DFT results

α-cristobalite SiO2(101) surface with 4.9 single silanol groups per nm², band of the O-H stretch of weakly hydrogen-bonded OH bonded to Si (the lower in wavenumber of 2 such; 4 modes per cell) at the reacting site before the step O-H* + RuCpEt(CO)2 → O-Ru(C5H5)(CO)2* + C2H6, simulation cell of 1.6 nm²; rev-vdW-DF2; average length of the stretching bonds 0.981 Å